Calculated properties

We ran r2SCAN on Ho5Tm3Os2Al2 (F-43m) (remark: 4f moments left out) and found that its net spin moment is 0.00 μB per atom.
When Ba8Bi2O11 (P-1, triclinic) is calculated with r2SCAN, the net spin moment is 0.00 μB per atom.
We ran r2SCAN on CoOs3Si6 (P-4c2, tetragonal) and found that its net spin moment is 0.06 μB per atom.
When Th2PaP4 (I-42d) is calculated with r2SCAN, the net spin moment is 0.12 μB per atom.
We ran r2SCAN on CuV2O4 (Fd-3m, cubic) and found that its net spin moment is 0.43 μB per atom.
When Ce15Cu2O32 (I4/mmm) is calculated with r2SCAN+U (remark: the magnetic order is undecided), the net spin moment is 0.00 μB per atom.
We ran r2SCAN on Sc6Al4B9 (P-3m1, trigonal) and found that its net spin moment is 0.00 μB per atom.
When Rh3Ge2 (P-3m1, trigonal) is calculated with r2SCAN, the net spin moment is 0.00 μB per atom.
When Ca3In2Si3O12 (Ia-3d) is calculated with r2SCAN, the net spin moment is 0.00 μB per atom.
When CuMoO4-III (P-1) is calculated with r2SCAN+U+rVV10, the net spin moment is 0.00 μB per atom.
When CaTi6O12 (C2/m, monoclinic) is calculated with r2SCAN, the net spin moment is 0.00 μB per atom.
When Mn3Fe4Co9 (Pm-3m, cubic) is calculated with r2SCAN, the net spin moment is 2.35 μB per atom.
When Li2CdTe2 (P3m1) is calculated with r2SCAN+rVV10, the net spin moment is 0.00 μB per atom.
We ran r2SCAN on LiAg4F5 (I4, tetragonal) and found that its net spin moment is 0.00 μB per atom.
When Ti3TaC4 (I4/mmm, tetragonal) is calculated with r2SCAN, the net spin moment is 0.00 μB per atom.
We ran r2SCAN+rVV10 on TlDyS2 (R-3m, rhombohedral) (remark: 4f moments left out) and found that its net spin moment is 0.00 μB per atom.
We ran r2SCAN on ScNb3C3 (I4_132, cubic) and found that its net spin moment is 0.00 μB per atom.
When Sn3Nb7O20 (C2/c, monoclinic) is calculated with r2SCAN (remark: the magnetic order is undecided), the net spin moment is 0.03 μB per atom.
When NbSi (Cmcm) is calculated with r2SCAN, the net spin moment is 0.00 μB per atom.
When AgCuReCl6 (R-3, rhombohedral) is calculated with r2SCAN+rVV10, the net spin moment is 0.00 μB per atom.
We ran r2SCAN+rVV10 on Ba3La5Ga12 (R-3m, rhombohedral) and found that its net spin moment is 0.02 μB per atom.
We ran r2SCAN on La3Si4 (Immm, orthorhombic) (remark: the magnetic order is undecided) and found that its net spin moment is 0.09 μB per atom.
When AlB2-type MgB2 (P6/mmm, hexagonal) is calculated with r2SCAN, the net spin moment is 0.00 μB per atom.
We ran r2SCAN on Al2Ti8N7 (R-3m, rhombohedral) and found that its net spin moment is 0.00 μB per atom.